Computed values

a 4-atom Re cluster on α-cristobalite SiO2(101) with 2.4 OSiMe3 and 2.4 OH per nm², lowest form found, unreacted with the surface | r2SCAN+rVV10 (remark: this method missed its lab check; may include a change of the surface itself; an atom lies within the surface; rests on an intact structure that is metastable against reacting with the surface) | energy per atom relative to the bulk metal: 4.35 eV | binding energy per atom against free atoms (positive if bound): 3.61 eV | energy to split into adsorbed clusters of 2 and 2 atoms: 5.39 eV